Calculated properties

Formula; Space group; System; Functional; Remark; Result
Mg2SeS; P3m1; 4 + 4 superlattice; PBEsol; -; "orientation-averaged phonon thermal conductivity at 300 K 9.152 W/m-K; phonon thermal conductivity perpendicular to the c-axis at 300 K 11.65 W/m-K; c-axis phonon thermal conductivity κph at T = 300 K 4.146 W/m-K; mean κ_lat of the monoisotopic crystal at T = 300 K 9.592 W/m-K"
hexagonal dilithium peroxide (LiO); P-6m2; at 4 GPa; r²SCAN; doubtful; "orientation-averaged phonon thermal conductivity at 300 K 10.44 W/m-K; c-axis phonon thermal conductivity κph at T = 300 K 12.81 W/m-K; mean κ_lat of the monoisotopic crystal at T = 300 K 10.54 W/m-K"